Computed values

Crystal	Symmetry	Theory	Result
stannite CdCu2SiTe4	-	r2SCAN	largest eigenvalue of κ_lat (r2SCAN, phonon BTE, T = 300 K) 5.32 W/(m·K); r2SCAN isotope effect P = (κ_pure − κ_nat)/κ_nat on the lattice thermal conductivity at 300 K 1.7 %
defect chalcopyrite ZnGa2Te4	I-4	r2SCAN+rVV10	largest eigenvalue of κ_lat (r2SCAN, phonon BTE, T = 300 K) 5.97 W/(m·K)
Nd2Mo4O15	P-1	r2SCAN	largest eigenvalue of κ_lat (r2SCAN, phonon BTE, T = 300 K) 0.91 W/(m·K)
Mg2PbSiP4	I-4	r2SCAN	largest eigenvalue of κ_lat (r2SCAN, phonon BTE, T = 300 K) 12.96 W/(m·K)
In4Se3S	P63mc	r2SCAN+rVV10	largest eigenvalue of κ_lat (r2SCAN, phonon BTE, T = 300 K) 11.09 W/(m·K)
InSbSe3	P21/m	r2SCAN+rVV10	largest eigenvalue of κ_lat (r2SCAN, phonon BTE, T = 300 K) 1.35 W/(m·K)
Cd3MgTe4	No. 215	r2SCAN+rVV10	largest eigenvalue of κ_lat (r2SCAN, phonon BTE, T = 300 K) 4.19 W/(m·K)
MgO3Sn	No. 161	r2SCAN	largest eigenvalue of κ_lat (r2SCAN, phonon BTE, T = 300 K) 20.50 W/(m·K)